First-principles data

PET-OMAD-S (machine-learned potential) gives CaPtAl3 in I4mm a shear modulus (Hill average) of 30.47 GPa, a Young's modulus (Hill average) of 80.83 GPa, an elastic constant C11 of 99.82 GPa, an elastic constant C12 of 50.57 GPa, an elastic constant C13 of 73.43 GPa and an elastic constant C33 of 124.7 GPa.